Simulation summary

solid Ga2(C11H19N2)(OMe)(Me)4 (C11H19N2 has SMILES CC(C)(C)c1cc(C(C)(C)C)[n-]n1) (molecular crystal, space group P21/c, Z = 4 in the primitive cell) was studied in rev-vdW-DF2, where its average Ga–N bond length equals 2.028 angstrom, its average Ga–O bond length equals 1.966 angstrom, its average Ga–C bond length equals 1.981 angstrom, its shortest intermolecular carbon–hydrogen contact distance equals 2.71 angstrom, its intermolecular d_min(H···H) equals 2.14 angstrom and its shortest intermolecular nitrogen–hydrogen contact distance equals 2.84 angstrom.
S substituting for one Si atom in the topmost atomic layer of Si-terminated C54 TiSi2(111) (cell edges a₀ < b₀ < c₀) was studied in BEEF-vdW on rescaled rev-vdW-DF2 geometries (remark: the same calculation in rev-vdW-DF2 missed its lab check on pure metals; the clean surface is partly reconstructed), where its formation energy of substitutional S on the Si site relative to H2S(g) − H2(g) and Si(s) equals -1.24 eV and its E_seg (vs. equivalent site 4.4 Å deep, negative when this site is preferred) equals -1.50 eV.
the gas-phase reaction e + AlF2Cl → AlFCl + F⁺ + 2e was studied in CCSD(T)//ωB97X-D3(BJ) (remark: not checked against measurements), where its thermochemical threshold Eth(0 K) equals 24.01 eV.
Within PBE0-D3(BJ) on r2SCAN+rVV10 geometries, the reaction Si-N + H2O → Si-OH + H-N of one molecule with one Si-N bond in silicon-rich hydrogenated amorphous silicon nitride (SiN:H) with 13% H (modelled as Si52N56H16) (at one 1.75 Å bond picked for a low transition state, with the attacked Si bonded to 3 N and 1 Si, and the leaving N to 1 H and 2 Si at angles of 109° and 123° to the bond) (remark: the glass is a bond-switching model) is found to have a calculated E_LUMO − E_HOMO at Γ for the starting cell without the molecule of 3.99 eV and a calculated HOMO–LUMO gap of the reactant-complex cell at Γ of 3.97 eV.
Within r2SCAN + transition-state theory with a kT/h prefactor, missing O atom near the interface of amorphous HfO2 with amorphous InGaZn4O7 (1.8 Å into the amorphous InGaZn4O7 from interface 1, total charge 0, reaction: the O vacancy + H2 → 2 H on its cations) (remark: one path at one site in one model; more than one step, with one saddle converged; not checked against measurements) is found to have a log10 kr (s⁻¹, ZPE-corrected, T = 125 °C) of -1.4 and a log10 kr (s⁻¹, ZPE-corrected, T = 400 °C) of 4.7.
Within DFT-r2SCAN, a Ga atom (bonded to 5 O; 3.88 Å from the defect) at interstitial H (charge +1; as a hydroxyl; nearest metals Ga at 2.4 Å, Ga at 2.5 Å, Ga at 2.6 Å, Ga at 2.7 Å and Ga at 3.2 Å) in Ga2O3 in the amorphous phase (remark: not checked against measurements; a learned potential made the glass; without the cell's charged background, about 0.2 eV higher per unit of positive charge; with the core hole its sign may differ) is found to have an initial-state Ga 1s core-level shift (CLS) from the mean Ga binding energy in the defect-free film of 0.11 eV and an initial-state ΔBE(Ga 1s) vs. the same atom without the defect of 0.12 eV.
the isolated neutral Ru–Cs diatomic system (zero of energy at infinitely separated atoms, lowest electronic state obtained) was studied in scalar-relativistic PBE0 (remark: not checked against measurements), where its interaction energy at a separation of 0.8 Å equals 667.1 eV, its interaction energy at a separation of 0.9 Å equals 424.3 eV, its interaction energy at a separation of 1 Å equals 272.7 eV, its interaction energy at a separation of 1.1 Å equals 174.3 eV, its interaction energy at a separation of 1.2 Å equals 112.1 eV and its interaction energy at a separation of 1.3 Å equals 72.40 eV.
The reaction SiCl2(g) + Cl* → SiCl3* (insertion in a surface bond) at a surface Si atom on Cl-covered Si(001)-2×1, strained by −3.0% in its plane (slab model with a 2.22 nm² lateral cell) was studied in transition-state theory on HSE06-D3(BJ)//r2SCAN+rVV10 (remark: not checked against measurements), where its log10 r (r in s⁻¹ per free site), from the gas phase at 1 Torr and 400 °C equals 0.0, its log10 r (r in s⁻¹ per free site), from the gas phase at 1 Torr and 600 °C equals 0.3, its log10 r (r in s⁻¹ per free site), from the gas phase at 1 Torr and 800 °C equals 0.5, its log10 r (r in s⁻¹ per free site), from the gas phase at 1 Torr and 1000 °C equals 0.7, its log k (base 10, s⁻¹) referenced to the adsorbed state, T = 400 °C equals 8.2 and its log k (base 10, s⁻¹) referenced to the adsorbed state, T = 600 °C equals 8.9.
Within DFT-HSE06, orthorhombic Ni3La2 [Cmce, #64] (r2SCAN cell and atomic positions, with b > c > a) is found to have a G/A (ballistic) across (001) of 0.432 ×10¹⁵ S/m², a G/A (ballistic) across (100) of 0.366 ×10¹⁵ S/m², a G/A (ballistic) across (010) of 0.384 ×10¹⁵ S/m², a G/A (ballistic) across (110) of 0.376 ×10¹⁵ S/m², a G/A (ballistic) across (101) of 0.386 ×10¹⁵ S/m² and a G/A (ballistic) across (011) of 0.425 ×10¹⁵ S/m².
oxygen vacancy defect in an amorphous SiO2 capacitor with top and bottom Pt(111) electrodes (amorphous SiO2 region, 5.8 Å away from the last atomic plane of the electrode at interface 1, bonded to 2×Si, 9.9×10¹³ cm⁻²) was studied in DFT-HSE06 (remark: one site in one model; includes a wider rearrangement of the stack; run without spin; not checked against measurements), where its defect formation energy for electrons exchanged with the electrode Fermi level, with respect to O2 molecules equals 5.44 eV, its energy change on transferring O from this site to an interstitial site within the gate metal (negative if favorable) equals 6.12 eV and its ΔE_seg of O from this site to the nearer interface (negative = favourable) equals 4.03 eV.
Within detailed balance with unit sticking on rev-vdW-DF2, CH3Cl on the Si/Ti-terminated (0001) surface of Ti5Si3 (remark: this method missed its lab check on binding energies; the program warned about an electronic state; some starts fell apart, so it may be short-lived) is found to have a desorption rate constant at 200 °C, log10(k/s⁻¹) of 7.7, a desorption rate constant at 300 °C, log10(k/s⁻¹) of 9.0 and a desorption rate constant at 400 °C, log10(k/s⁻¹) of 9.8.
AlH2I(ads) → AlHI(ads) + H(ads) on the Mo(110) surface was studied in harmonic transition-state theory on RPBE//rev-vdW-DF2, where its log10 of the reaction probability per gas-surface collision at 300 °C equals 0.0.
A C atom (in C2F3O2; bonded to 3 F and C) of the adsorbed product of the step OH* + CF3COOH → O2CCF3* + H2O on hydroxylated anatase TiO2(001), with 4.7 terminal OH per nm² (coverage 0.78 per nm²) was studied in HSE06 ΔSCF on r2SCAN+rVV10 geometries (remark: not checked against measurements; the real surface's full reconstruction is left out; the product may have lower forms), where its ΔEB(C 1s) relative to C coordinated by 3 F and one C in CF3COOH gas equals -1.49 eV.
An O atom (neighbours In at 2.08 Å (which has 5 O), In at 2.14 Å (5 O), In at 2.20 Å (6 O); 2.54 Å from the defect) at interstitial H (charge -1; as H on metal; nearest metals In at 1.9 Å, In at 1.9 Å, In at 2.4 Å, Zn at 2.7 Å and In at 3.0 Å) in In-Ga-Zn oxide (amorphous, 10:1:1 metal atomic ratio) was studied in LAK on r2SCAN geometries (remark: such values missed their lab check; a learned potential made the glass; usually not the lowest form at this charge), where its C_Q(¹⁷O) equals 4.67 MHz and its η (EFG) equals 0.07.
Within PBEsol ΔSCF on r2SCAN+rVV10 geometries, a C atom (bonded to 3 H and C; one of 10 alike) of gaseous bis(pentamethylcyclopentadienyl)strontium (Sr(C5Me5)2) (isolated, in vacuum) (remark: its lab check passed, but lacked some of these elements) is found to have a C 1s core ionization energy (vacuum-level reference, calibrated using one measured peak) of 290.17 eV and a C 1s XPS peak shift in binding energy, referenced to C with 4 bonded H neighbours in CH4 vapour of -0.67 eV.
The reaction Hf* + 4 F* + 2 Ga(NMe2)3(g) → Hf vacancy + HfF2(NMe2)2(g) + 2 GaF(NMe2)2(g) at a top Hf atom (originally bonded to 5 F and 1 O) on a-HfO2 surface, F surface density 6.7 nm⁻² (periodic surface cell, 1.19 nm² in area) was studied in HSE06-D3(BJ)//r2SCAN+rVV10 (remark: r2SCAN+rVV10 missed its lab check on which materials etch; one patch of a glass that a learned potential made; the surface is metastable, as it has a lower form), where its ΔE_rxn per atom removed (overall reaction) equals 4.75 eV.
Diffusion of interstitial N in orthorhombic NiSi [Pnma, #62] was studied in RPBE on rescaled r2SCAN geometries (remark: not checked against measurements; one hop wasn't confirmed by a DFT saddle, so a barrier may be higher; reaching this path from the most stable site may cost more), where its diffusion barrier along [100] without ZPE correction equals 0.74 eV and its activation energy for migration parallel to [100] including r2SCAN zero-point energy equals 0.71 eV.
CH2CHC(O)CHCHCHC(ads) → CH2CHC(O)CHCCHC(ads) + H(ads) on the Ni(111) surface was studied in harmonic transition-state theory on RPBE//rev-vdW-DF2 (remark: close to its periodic image, so may depend on the cell's size), where its log10(k1/s⁻¹), forward step, T = 200 °C equals 5.3, its log10(k1/s⁻¹), forward step, T = 300 °C equals 6.7 and its log10(k1/s⁻¹), forward step, T = 400 °C equals 7.7.
Within r2SCAN + Landauer transport, the L12 Al3Sc Σ5 (310)[001] symmetric tilt boundary with Cu replacing Sc (0.95 solutes per nm² of boundary) (remark: this method missed its lab check on pure metals' clean boundaries; may not be converged) is found to have a solute-induced increase in specific grain boundary resistance of 0.32 fΩ m², a RA product of 2.11 fΩ m², an average probability of electron reflection of 54.9 % and a G/A (Landauer) of 0.2608 ×10¹⁵ S/m².
cyclo[CH2CH2CH2CH2CH2CH2] adsorbed on Al-terminated γ-TiAl(110) was studied in optB88-vdW//rev-vdW-DF2 (remark: the same calculation in rev-vdW-DF2 missed its lab check on binding energies), where its harmonic ΔG_ads at 200 °C, 10 Pa equals 0.60 eV, its harmonic ΔG_ads at 300 °C, 10 Pa equals 0.82 eV and its harmonic ΔG_ads at 400 °C, 10 Pa equals 1.03 eV.
Within scalar-relativistic r2SCAN, the isolated neutral Fe–Tl diatomic system (zero of energy at infinitely separated atoms, lowest electronic state obtained) (remark: not checked against measurements) is found to have an interaction energy at a separation of 0.35 Å of 7556.8 eV, an interaction energy at a separation of 0.4 Å of 5146.2 eV, an interaction energy at a separation of 0.45 Å of 3631.7 eV, an interaction energy at a separation of 0.5 Å of 2628.6 eV, an interaction energy at a separation of 0.6 Å of 1414.1 eV and an interaction energy at a separation of 0.7 Å of 785.5 eV.
a pseudomorphic Ir overlayer on clean TiN(100) (2 monolayers) was studied in r2SCAN+rVV10, where its Φ equals 5.57 eV, its minimum first-layer–substrate N distance equals 2.01 angstrom, its QTAIM (Bader) charge per atom of the first layer equals -0.10 e, its absolute Hirshfeld spin moment per atom of the top layer equals 0.98 μB and its surface-layer d-band centre with respect to the Fermi level equals -1.91 eV.
CCCCC* → CCC* + C2* over the Si-terminated (011) facet of PtSi (b < a < c) was studied in harmonic transition-state theory on r2SCAN+rVV10//rev-vdW-DF2 (remark: the same calculation in rev-vdW-DF2 missed its lab check on barriers; a much lower path may exist), where its log10(k1/s⁻¹), forward step, T = 200 °C equals -18.2, its log10(k1/s⁻¹), forward step, T = 300 °C equals -12.8 and its log10(k1/s⁻¹), forward step, T = 400 °C equals -9.0.
Within LDA on r2SCAN+rVV10 geometries, a free-standing ZrO2 slab (parent phase: polar orthorhombic Pca21, orientation: (001), cation layers: 6) (bulk polarization along c, both surfaces with 1 NH3 adsorbed apiece per 27 Å² cell, surface polarity assigned as cleaved) (remark: not checked against measurements; the film left that phase as it relaxed, and what it became depends on the search) is found to have a surface excess energy per unit area relative to the parent crystal and gaseous NH3 at 0 K, averaged over both sides of 0.666 J m-2 and a relative energy (references: bulk monoclinic P21/c and free NH3, 0 K) of 225.0 meV per cation.